NiAuPt2Sc4 in R-3m, P = 8 GPa by r2SCAN => lattice parameter a 4.557 Å, c 22.41 Å, calculated density 10.20 g/cc, mean nearest-neighbour (NN) spacing 2.716 Å, ⟨d_NN⟩ (Au site, 8-fold coordination) 2.833 Å
D03 AlCu3, +1% uniaxial deformation along [111] by HSE06 => near-Fermi-level density of states (DOS, window half-width ≈ 0.2 eV) 0.212 states/eV per atom, mean carrier speed at the Fermi energy 14.87 10⁵ m/s
Ge2S5 in C2/m by PET-OMat-S (machine-learned potential) => cell volume per atom 25 A^3/atom
TlYSeTe in P-6m2 by PBEsol => calculated lowest direct band-gap energy E_dir 1.613 eV